LaPtO<sub>3</sub> [C2/m, #12]
functional: r2SCAN meta-GGA
electron density of states mass: 1.2 m_e
effective density of conduction states at 300 K: 3.4e+19 per cm³
distance to the next conduction band: 1.04 eV
hole mass: 1.8 m_e
hole density of states mass: 1.8 m_e
effective density of valence states at 300 K: 6.2e+19 per cm³

Na3Mg2NpS6 [C2/m]
functional: r2SCAN meta-GGA
electron density of states mass: 7.7 m_e
effective density of conduction states at 300 K: 5.4e+20 per cm³
distance to the next conduction band of its spin: 0.00 eV
hole mass: 6.9 m_e
hole density of states mass: 7.4 m_e
effective density of valence states at 300 K: 5e+20 per cm³

BaDy<sub>2</sub>CuO<sub>5</sub> [Pnma, #62]
functional: r2SCAN meta-GGA
electron density of states mass: 12 m_e
effective density of conduction states at 300 K: 1e+21 per cm³
distance to the next conduction band of its spin: 0.00 eV
hole mass: 15 m_e
hole density of states mass: 13 m_e
effective density of valence states at 300 K: 1.2e+21 per cm³

SrBiAlS<sub>4</sub> [P2<sub>1</sub>/m, #11]
functional: r²SCAN+rVV10
electron density of states mass: 2.9 m_e
effective density of conduction states at 300 K: 1.3e+20 per cm³
distance to the next conduction band: 0.07 eV
hole mass: 1.2 m_e
hole density of states mass: 1.6 m_e
effective density of valence states at 300 K: 4.8e+19 per cm³

Na3MgIn3Br8 [R-3m]
functional: r²SCAN+rVV10
electron density of states mass: 0.60 m_e
effective density of conduction states at 300 K: 1.2e+19 per cm³
distance to the next conduction band: 0.36 eV
hole mass: 0.77 m_e
hole density of states mass: 1.3 m_e
effective density of valence states at 300 K: 3.6e+19 per cm³

Na2TlReCl8 [P2/m]
functional: r²SCAN+rVV10
electron density of states mass: 1.8 m_e
effective density of conduction states at 300 K: 6.1e+19 per cm³
distance to the next conduction band of its spin: 0.53 eV
hole mass: 0.29 m_e
hole density of states mass: 1.1 m_e
effective density of valence states at 300 K: 3.1e+19 per cm³

Na2Ca3PaS6 [C2/m]
functional: r2SCAN meta-GGA
electron density of states mass: 0.97 m_e
effective density of conduction states at 300 K: 2.4e+19 per cm³
distance to the next conduction band of its spin: 0.14 eV
distance to the conduction bottom of the other spin: 0.15 eV
hole density of states mass: 15 m_e
effective density of valence states at 300 K: 1.4e+21 per cm³

Ba<sub>13</sub>Sn<sub>8</sub>Si<sub>6</sub>As<sub>22</sub> [I-42m, #121]
functional: r²SCAN+rVV10
electron density of states mass: 0.85 m_e
effective density of conduction states at 300 K: 2e+19 per cm³
distance to the next conduction band: 0.22 eV
hole mass: 2.7 m_e
hole density of states mass: 4.1 m_e
effective density of valence states at 300 K: 2.1e+20 per cm³

InVTe<sub>3</sub> [P2<sub>1</sub>/m, #11]
functional: r²SCAN+rVV10
electron density of states mass: 0.51 m_e
effective density of conduction states at 300 K: 9.1e+18 per cm³
distance to the next conduction band of its spin: 0.03 eV
hole mass: 1.6 m_e
hole density of states mass: 1.7 m_e
effective density of valence states at 300 K: 5.4e+19 per cm³

C<sub>28</sub>H<sub>16</sub>Br<sub>4</sub>N<sub>4</sub> [P-1, #2]
functional: r²SCAN+rVV10
electron density of states mass: 3.3 m_e
effective density of conduction states at 300 K: 1.5e+20 per cm³
distance to the next conduction band: 0.05 eV
hole mass: 5.2 m_e
hole density of states mass: 4.0 m_e
effective density of valence states at 300 K: 2e+20 per cm³

YFe<sub>3</sub>(BO<sub>3</sub>)<sub>4</sub> [P3<sub>1</sub>21, #152]
functional: r²SCAN+U
electron density of states mass: 23 m_e
effective density of conduction states at 300 K: 2.7e+21 per cm³
distance to the next conduction band of its spin: 0.00 eV
hole mass: 4.5 m_e
hole density of states mass: 4.3 m_e
effective density of valence states at 300 K: 2.2e+20 per cm³

CsRb<sub>2</sub>AlF<sub>6</sub> [R-3m, #166]
functional: r2SCAN meta-GGA
electron density of states mass: 0.64 m_e
effective density of conduction states at 300 K: 1.3e+19 per cm³
distance to the next conduction band: 1.96 eV
hole mass: 15 m_e
hole density of states mass: 29 m_e
effective density of valence states at 300 K: 4e+21 per cm³